First-principles data

compound & symmetry & functional & result \\
\hline
SrHgCu$_2$As$_2$ & P$\bar{3}$m1 & r2SCAN+SOC & heat of formation -0.4 eV atom⁻¹ \\
Zr$_2$HgI$_2$Br$_2$ & C2/m & PET-OMAD-S (machine-learned potential) & mean atomic volume 32 Å³ per atom \\